Simulation summary

Task: estimate the HSE06 hybrid DFT result for MnHgCl2 [#12].
Answer: largest spin moment on one atom 4.622 μB

Task: estimate the r2SCAN+rVV10 result for Cu2MnSiS3Te [#8] (remark: not the ground state).
Answer: largest spin moment on one atom 4.317 μB

Task: estimate the r2SCAN meta-GGA result for Sr2MnSnO6 [I4/m] (+1.2% biaxial strain in the (001) plane).
Answer: largest spin moment on one atom 2.627 μB, energy relative to the unstrained cell 3.415 meV/atom and mean in-plane stress, positive in tension 3.715 GPa

Q: What does r2SCAN0 give for CdCoSnSe4 [#82] (remark: not the ground state)?
A: The largest spin moment on one atom is 2.653 μB.